PBEsol predicts that the band of the wag of NH2 bonded to Ga (mixed with the rock of NH2 bonded to Ga; the highest in wavenumber of 3 such; 6 modes per cell) on GaN(0001), with NH2 on three in four of the top Ga atoms and NH3 on the rest (1.0 nm² cell) (remark: not checked against measurements; the slab has an unscreened polarization field; rough, from few k-points) has an I_IR per cell (in-plane, x + y) of 550 km/mol.

r2SCAN+rVV10 gives methoxo(methyl)bis(methylcyclopentadienyl)hafnium adsorbed on pristine Ru(0001) (1.01 nm² of surface per supercell) (remark: crowded by its periodic images; the adsorbed molecule has a nearly broken bond) a dipole moment change per cell upon adsorption (positive end outward = positive) of 1.16 e Å, a ΔΦ of -2.12 eV and a zero-point energy correction to the adsorption energy of -0.11 eV.

HSE06 gives the V_Al-V_O complex in θ-aluminium oxide (charge -2, spin 1/2, on the Al site with 4 O at a mean 1.77 Å and the O site with 3 Al at a mean 1.83 Å, about Cs symmetry, nucleus: O with 3 Al at 1.77 to 1.89 Å, 1.86 Å from the atom with the most spin, mean of 2 alike) a smallest-magnitude principal value of the ¹⁷O hyperfine tensor of -16.0 MHz, a ¹⁷O principal hyperfine coupling constant (middle by magnitude) of -16.0 MHz, a principal component of A(¹⁷O) with the largest absolute value of -22.5 MHz and a core contribution to the ¹⁷O Fermi contact term of 1.27 MHz.

rev-vdW-DF2 gives the reaction Mo(Cp)* → Mo(cyclo[CCHCHCHCH])* + H* on Mo(110) (remark: the barrier may be too low, as DFT didn't follow the whole path) a C-H bond length in the transition state (breaking bond) of 1.82 Å, an absolute value of the transition-state imaginary frequency, frozen slab of 599 cm-1, a q_Bader(ads) at the TS of -0.92 e and a ΔZPE‡ (forward) of -0.15 eV.

r2SCAN+rVV10 gives atomic S adsorbed on α-cristobalite SiO2(101) with 2.4 OSiMe3 and 2.4 OH per nm² (coverage 0.61 per nm², reacted: CH3S (with CH3 from the surface, on Si)) (remark: not checked against measurements; one of several forms of this termination; other products may be lower) a ΔE_ads, reactive, from the gas phase (exothermic < 0) of -3.31 eV.

optB88-vdW//rev-vdW-DF2 predicts that the surface step Al(Me-amd)(CH3)2* → Al(CH3)2* + Me-amd* on the Al/Co-terminated CoAl(110) surface (Me-amd: N,N'-dimethylacetamidinate) (remark: this method puts whole depositions too far uphill; a bond is so stretched that an adsorbate may be little more than its pieces) has a ΔE_rxn (species adsorbed separately) of 0.09 eV.

dielectric-dependent range-separated hybrid r2SCAN gives interstitial vanadium inside the layer in free-standing monolayer 2H-WS2 a stable charge state at midgap Fermi level of 0.00 e, a largest stable q (signed) of 1 e and a lowest stable charge state of -1 e.

scalar-relativistic r2SCAN predicts that an isolated pair of neutral Cr and Ta atoms (lowest electronic state found, positive if the Ta end is positive) has a μ(R = 1.3 Å) of -1.47 D, a μ(R = 1.4 Å) of -1.54 D, a μ(R = 1.5 Å) of -1.52 D, a μ(R = 1.6 Å) of -1.22 D, a μ(R = 1.8 Å) of -1.06 D and a μ(R = 2 Å) of -0.85 D.

scalar-relativistic r2SCAN gives the isolated neutral Cr–Xe diatomic system (lowest electronic state found, unrestricted calculation) a total spin squared ⟨S²⟩ at an interatomic distance of 0.7 Å of 0.00, a total spin squared ⟨S²⟩ at an interatomic distance of 0.8 Å of 0.00, a total spin squared ⟨S²⟩ at an interatomic distance of 0.9 Å of 0.00, a total spin squared ⟨S²⟩ at an interatomic distance of 1 Å of 2.01, a total spin squared ⟨S²⟩ at an interatomic distance of 1.1 Å of 2.01 and a total spin squared ⟨S²⟩ at an interatomic distance of 1.2 Å of 6.01.

ωB97X-D3(BJ) gives the transition state for the gas-phase addition reaction WO2Cl2 + H2 → WH(O)(OH)Cl2 (on the singlet surface) an absolute value of the imaginary frequency of 1669 cm-1, an additional inter-reactant W–H bond distance of 1.88 Å, a MBO(W–H) for the additional bond between reactants 1 and 2 of 0.26 and a Hirshfeld group charge Q of the atoms originating from the first reactant of -0.10 e.

LAK on r2SCAN geometries gives a Zn atom (bonded to 4 O; 2.55 Å from the defect) at interstitial H (charge +1; as a hydroxyl; nearest metals Zn at 2.3 Å, Zn at 2.5 Å, Zn at 2.5 Å, In at 2.6 Å and Ga at 2.7 Å) in amorphous multicomponent oxide with In, Ga and Zn cations in a mole ratio of 1:1:4 (remark: such values missed their lab check; a learned potential made the glass; the sign means little, as η is near 1) a ⁶⁷Zn NMR quadrupolar coupling parameter C_Q of 15.4 MHz.

rev-vdW-DF2//r2SCAN+rVV10 gives the ligand transfer F* + SiCl4 → Cl* + SiFCl3, which hands Cl to the added Al atom (originally bonded to 5 F; already with 2 Cl in place of as many F) on α-AlF3(01-12) with one added AlF3 unit (1.92 nm² cell) (remark: r2SCAN+rVV10 missed its lab check on barriers; a higher saddle may lie on the way; the barrier may be largely the molecule's release from another site) an activation energy from the adsorbed state of 0.74 eV and a transition state energy with respect to the separated reactants of 0.23 eV.

r2SCAN-D4/SMD//B3LYP-D4 predicts that the aqueous cleavage of the Si-O bond of Si(OH)3-OGe(OH)3 (a cluster model of SiGe's oxide) by water (helped by H3PO4) (3 further explicit waters, etchant at 1 mol/L, associative path) (remark: this method missed its lab check) has a Gibbs free energy of association of the separated reactants into the reactant complex at 25 °C of 0.2 kJ mol⁻¹, a relative free energy ΔG of the adduct IM1 at 25 °C (separated reactants taken as zero) of 52.3 kJ mol⁻¹, a ΔG(TS2, 2 H transfers) vs. separated reactants at 25 °C of 55.7 kJ mol⁻¹, a G(INT2, adduct) − G(separated reactants) at 25 °C of 58.3 kJ mol⁻¹, a free energy of the H-transfer transition state TS3 relative to the isolated reactants at 25 °C of 54.0 kJ mol⁻¹ and a Gibbs free energy change for forming the third intermediate (adduct) from the isolated reactants at 25 °C of 56.5 kJ mol⁻¹.

r2SCAN predicts that Zr on Si's site paired with one Si vacancy in Zr2Si in I4/mcm (remark: this method missed its lab check on diffusion in compounds; a lower path may exist) has a migration barrier perpendicular to the c axis of 5.27 eV and an activation enthalpy of diffusion perpendicular to c, ΔH_f + ΔH_m, at stoichiometry and 300 °C of 10.64 eV.

PBEsol gives an adatom of silicon on the Si-terminated (001) facet of RhSi in the MnP structure (ideal bulk truncation, energetically most favorable termination) (remark: the same calculation in r2SCAN missed its lab check on pure metals' adatoms; its lowest form is Si vacancy plus 2 × Si adatom; a lower path may exist; a lower form of the defect may exist; this ideal face wouldn't be stable in equilibrium) a barrier height for migration crosswise to [010] of 1.13 eV and a relative saddle energy (path ⊥ [010], unreconstructed defect taken as zero) of 1.05 eV.

HSE06-D3(BJ)//r2SCAN+rVV10 gives the reaction N-AlEt2* + H → N-AlEt(CH2CH2)* + H2 (hydrogen abstraction by a radical; following N-H* + AlEt3 → N-AlEt2* + C2H6; the grafted Al is bonded to one N and one NH2 of the surface) on AlN(10-10), with one NH2 on each top Al and one H on each top N (0.93 nm² cell) an E_LUMO of the reacted slab vs. vacuum (any gas-phase product removed) of -1.40 eV.